monoclinic Cs3Bi2 (space group C2/c) by r2SCAN+rVV10 => K/G 2.53, longitudinal wave speed cL 1.87 km s⁻¹, transverse sound velocity 0.95 km s⁻¹, mean acoustic wave velocity 1.07 km s⁻¹, Debye temperature TD 86 K, κph,min 0.15 W/(m·K)
Sr2Pt2Ga (space group C2/c) by DFT-r2SCAN (remark: metallic, and in good metals electrons carry most of the heat) => K/G 2.20, longitudinal wave speed cL 3.62 km s⁻¹, transverse sound velocity 1.92 km s⁻¹, mean acoustic wave velocity 2.15 km s⁻¹, Debye temperature TD 223 K, κph,min 0.51 W/(m·K)